formula  space group  case  theory  calculated energy gap between occupied and unoccupied states [eV]
trigonal lithium calcium phosphide LiCaP  P31m  In_Li center, 1 in 9  PBEsol  0.538
hexagonal copper indium sulfide CuInS2  P63/mmc  In_i^{0} center, 32-atom cell  WC  0.000
GaBP2  P-4m2  Si substituting for Ga, 25% Si  PBEsol  0.000
orthorhombic yttrium scandium nitride Y3Sc5N8  Pmm2  -  PBEsol  0.000